## gas-phase reaction Ga(SiCl3)Cl2 → GaCl2 + SiCl3
a collision-limit estimate on PBE0-D3(BJ) results
remark: not checked against measurements
log₁₀ of the upper-bound high-pressure-limit rate coefficient in s⁻¹ at 400 °C: -1.5

## Si(100)-(2×1), with one OH and one H on each dimer, and every OH on the same side of the row, Cl atom (bonded to Si; one of 2 alike) of intact adsorbed SiCl2, coverage 0.85 per nm²
HSE06 ΔSCF on r2SCAN+rVV10 geometries results
remark: its lab check passed, but had no case like this; the surface is metastable, as it has a lower form; at best metastable, as a reacted form is lower
E_B(Cl 2p3/2) (adsorbate-free surface E_vac = 0, calibrated to one experimental line): 203.23 eV

## gas-phase reaction MoH2Cp2 + Si(NH2)(OSiH3)3 → MoH(NH2)Cp2 + SiH(OSiH3)3, second reactant: a molecular model of an amino group on oxide; surface modeled: silicon oxynitride
transition-state theory with Eckart tunneling on ωB97M-V//ωB97X-D3(BJ) results
remark: not checked against measurements; part of the path wasn't followed, so the barrier may be higher
log₁₀[k_∞(100 °C)/(cm³ molec⁻¹ s⁻¹)]: -44.7
log₁₀[k_∞(200 °C)/(cm³ molec⁻¹ s⁻¹)]: -39.1
log₁₀[k_∞(300 °C)/(cm³ molec⁻¹ s⁻¹)]: -35.4
log₁₀[k_∞(400 °C)/(cm³ molec⁻¹ s⁻¹)]: -32.8

## 6-coordinate surface site on α-AlF3(01-12), reaction Al* + F* + CH3COOH(g) → Al(CH3COO)* + HF(g) at a top Al atom (originally bonded to 6 F), surface unit cell of 1.92 nm²
r2SCAN+rVV10 results
remark: not checked against measurements
reaction energy ΔE for taking up the ligand: -1.26 eV

## near-interface V_O, amorphous Al2O3 on 1L MoS2, 1.5 Å into the amorphous Al2O3 from interface 1, total charge +2, reaction: H in the O vacancy + H on a nearby anion → the vacancy + H2
HSE06+D3(BJ) results
remark: one path at one site in one model; may include a change elsewhere in the stack; the products have a lower arrangement; not checked against measurements
reverse activation energy: 0.69 eV
reaction energy ΔE_r (E_FS − E_IS): 0.83 eV

## C (carbon) in Fd-3m, Mg on a lattice site paired with Sn on a lattice site, charge +1, spin 1/2, about Cs symmetry, nucleus: C with 4 C at 1.53 to 1.54 Å, 2.37 Å from the atom with the most spin, mean of 2 alike
PBEsol on HSE06 geometries results
A_iso(¹³C): 6.54 MHz
anisotropic ¹³C HFC A_aniso (A∥ = A_iso + 2A_aniso): 2.02 MHz
local spin population from Voronoi analysis: 0.014 electrons

## gas-phase dissociation Cu(nacnac)(N2) → Cu(N2) + nacnac, nacnac: N,N'-dimethyl-2,4-pentanediiminato
PBE0-D3(BJ)//ωB97X-D3(BJ) results
remark: not checked against measurements; a ligand is only loosely held, with no true bond
bond dissociation energy (BDE) at 0 K: 4.01 eV

## GaN in P63mc, cleavage through a sheet of Al on Ga sites in the (10-10) plane, wurtzite structure, 1.51 Al per nm² or 1 per 4 primitive cells of the plane, neutral cell, cut between atomic planes 1.84 Å apart, with Ga and N outermost on both sides
PBEsol on rescaled r2SCAN geometries results
remark: not checked against measurements
change in the work of rigid separation from the pure host value, per aluminum atom: 0.41 eV
maximum traction under rigid separation (estimated at the r2SCAN peak-traction opening): 36.5 GPa
relative change in maximum cleavage stress with respect to the pristine crystal, estimated at the separation where the r²SCAN traction peaks: 1.1 %

## the gas-phase ion-pair formation e⁻ + GaMe3(py) → GaMe2(py)⁺ + CH3⁻ + e⁻, py: pyridine
ωB97M-V//ωB97X-D3(BJ) results
remark: not checked against measurements
0 K thermochemical threshold energy: 7.76 eV

## beta-gallium oxide, Al atom occupying a Ga lattice site paired with a Hf atom occupying a Ga lattice site, q = +1, 6-fold coordinated Ga site, host Ga–O bond lengths 1.94–2.07 Å
DFT-r2SCAN results
remark: such values missed their lab check
initial-state O 1s core-level shift ΔE_B with respect to the perfect crystal for the atom at 1.2 Å from the defect centre: 0.55 eV
initial-state O 1s core-level shift ΔE_B with respect to the perfect crystal for the atom at 1.4 Å from the defect centre: 0.40 eV
initial-state O 1s BE shift vs. the perfect crystal (avg. of 2 atoms, 2.4 Å from defect center): 0.24 eV
O 1s binding energy shift from the defect-free crystal in the initial-state approximation, for one atom 2.6 Å from the defect centre (lower value of 2 site types at this distance): 0.41 eV
O 1s BE(defective) − BE(pristine), initial state only, single atom, higher-valued of 2 kinds of site at 2.6 Å from the defect centre: 0.61 eV
initial-state O 1s core-level shift ΔE_B with respect to the perfect crystal for the atom at 3.2 Å from the defect centre: 0.13 eV

## O vacancy with added 2 F near the interface of SiO2 on Si0.75Ge0.25(001) strained to Si, 0.4 angstroms inside the SiO2 (amorphous) from interface 1
DFT-HSE06 results
remark: one site in one model
integrated spin density in charge state 0: 0.00 μ_B

## amorphous In-Ga-Zn oxide (In:Ga:Zn = 5:1:6), O atom (neighbours Zn at 1.94 Å (which has 4 O), Zn at 1.96 Å (4 O), Zn at 1.99 Å (4 O), Zn at 2.00 Å (4 O)), defect-free, quenched sample 6, 1 eV broadening, energy scale calibrated to ZnO's measured peak
r2SCAN with a full core hole results
remark: not checked against measurements; a learned potential made the glass
oxygen K-edge photoabsorption cross section at peak 1 of 3: 1.14 Mb
σ_peak (O K-edge, 2nd of 3 peaks): 0.88 Mb
maximum cross-section of the 3rd of 3 peaks in the O K-edge absorption spectrum: 0.42 Mb

## N on O's site near the interface of amorphous Al2O3 on amorphous InGaZn4O7, 2.2 Å into the amorphous InGaZn4O7 from interface 1, at a site bonded to 4 Zn
DFT-HSE06 results
remark: one site in one model
integrated spin density in charge state +2: 1 μ_B
shortest bond distance from the N atom, to a neighbouring O, charge state +2: 1.328 Å
Q(N) from IAO analysis, charge state +2: -0.65 e
largest atomic Hirshfeld spin population, on N, charge state +2: 0.63 μ_B

## Hf0.5Zr0.5O2/SiO2 (IL)/Si(001), O atom (bonded to 2 Si at 1.62 to 1.69 Å with an angle of 158°; 2.4 Å from the defect's centre; 2.2 Å into the amorphous SiO2 from the SiO2/Hf0.5Zr0.5O2 interface nearest the channel's lower face) at an O vacancy (charge 0; 0.1 Å into the amorphous Hf0.5Zr0.5O2 from the SiO2/Hf0.5Zr0.5O2 interface nearest the channel's lower face) in a stack
PBEsol ΔSCF on HSE06 geometries results
remark: atoms' shifts narrowly missed their lab check; one small model of the interface
ΔE_B(O 1s) relative to the average inside the defect-free amorphous SiO2 on the upper channel surface: -0.66 eV
initial-state (ground-state) contribution to the O 1s CLS vs. the mean line in defect-free amorphous SiO2 on the upper face of the channel: -0.23 eV
relaxation (final-state) component of the O 1s BE shift with respect to the mean line in the undefected amorphous SiO2 on the channel's upper face: -0.43 eV

## second transition state in the aqueous cleavage of the Si-O bond of SiF3-OAl(OH)3⁻ (a cluster model of a silicate of Al) by HF2⁻, 3 further explicit waters, etchant at 1 mol/L, associative path; at this point: Si-O forms and H transfer
ωB97M-V/SMD//B3LYP-D4 results
remark: continuum solvation is poor at so high a charge
Si-O WBO (bond to leaving group): 0.65
IAO charge on the central Si atom: 2.02 e
IAO-derived partial atomic charge on the O being displaced: -0.99 e
Wiberg bond order (WBO) of the forming silicon–oxygen bond: 0.08

## pristine p(2×2)-reconstructed Ge(100) with buckled dimers, Zr atom (bonded to 4 Cl, and to Ge of the surface) of intact adsorbed ZrCl4, θ = 0.78 nm⁻²
r2SCAN on r2SCAN+rVV10 geometries results
remark: less sure, as electrons probably drifted into a level that the hole pulls down
final-state Bader charge of Zr, including the core-hole charge: 1.94 e
change in adsorbate Bader electron population from the ground state to the core-hole state (overestimates electron transfer): 0.70

## bare TiN(100) surface, C atom (bonded to 3 H and N; one of 4 alike) of intact adsorbed Hf(NEtMe)4, θ = 0.56 nm⁻²
RPBE ΔSCF on r2SCAN+rVV10 geometries results
remark: not checked against measurements; the hole is probably overscreened in this small cell
core-level C 1s binding-energy shift (relative to C bonded to 3 H and N in gaseous Hf(NEtMe)4, a mean over 4 such atoms, after adding the adsorbate-free surface's work function): -1.63 eV

## InGaZnO4 (IGZO) in P2/m, Co atom occupying a Ga lattice site, Ga/Zn row ordering, q = -1, S = 3/2, near-Cs symmetry
r2SCAN on HSE06 geometries results
N↑ − N↓ summed over all Co atoms: 2.67 electrons
N↑ − N↓ summed over all Ga atoms: 0.01 electrons
N↑ − N↓ summed over all In atoms: 0.01 electrons
N↑ − N↓ summed over all O atoms: 0.30 electrons
N↑ − N↓ summed over all Zn atoms: 0.01 electrons

## reaction Al(CH3)2Cl* → Al(CH3)2* + Cl* on Al-terminated γ-TiAl(110) precovered with 7.3 Br per nm², 1.37 nm² surface supercell
rev-vdW-DF2 results
remark: the layer has a lower arrangement that the search missed; the surface itself rearranges; may include a further rebuilding of the surface
transition-state Al–Cl bond length for the bond being broken: 3.00 Å
magnitude of the TS imaginary frequency with the slab atoms held fixed: 48 cm-1
transition-state net Bader charge of the adsorbate: -0.01 e
ΔZPE‡ (forward): 0.00 eV

## first transition state in the aqueous cleavage of the Si-O bond of Si(OH)3-OAs(OH)2 (a cluster model of arsenic-doped oxide) by F⁻ with NH4⁺, 3 further explicit waters, etchant at 1 mol/L, its parts already together, associative path; at this point: Si-F forms
ωB97M-V/SMD//B3LYP-D4 results
Si-O WBO (bond to leaving group): 0.73
IAO charge on the central Si atom: 1.88 e
IAO-derived partial atomic charge on the O being displaced: -0.96 e
Wiberg bond order (WBO) of the forming silicon–fluorine bond: 0.25

## the reaction CH3CH(CH3)NCC* → CH3CH(CH3)N* + C2* on Co/Si-terminated CoSi2(110)
rev-vdW-DF2 results
remark: this method missed its lab check
activation barrier relative to the adsorbed reactant: 0.59 eV

## the reaction Co(CO)(NO)* → Co(CO)* + NO* on Al/Co-terminated CoAl(110)
harmonic transition-state theory on optB88-vdW//rev-vdW-DF2 results
remark: the same calculation in rev-vdW-DF2 missed its lab check on barriers; a ligand is bound by another atom than usual; the saddle has no imaginary mode on a rigid slab
log10(k_1/s⁻¹), forward step, T = 200 °C: 7.5
log10(k_1/s⁻¹), forward step, T = 300 °C: 8.4
log10(k_1/s⁻¹), forward step, T = 400 °C: 9.1

## α-Al2O3 in R-3c, F on O's site, net spin 0 μB at charge +1 and 1 μB at charge 0
HISS results
remark: one charge is never the lowest (negative U)
mass-weighted atomic displacement between the relaxed +1 and 0 charge states: 2.72 amu^½ Å
maximum displacement of any atom between the q = +1 and q = 0 geometries: 0.48 Å

## dissociation of an isolated MoCl5(SH) molecule into MoCl4(SH) and Cl⁻ upon capture of a free electron
CCSD(T)//ωB97X-D3(BJ) results
remark: not checked against measurements; some of this molecule's thresholds have a large triples correction
0 K thermochemical threshold energy: -2.39 eV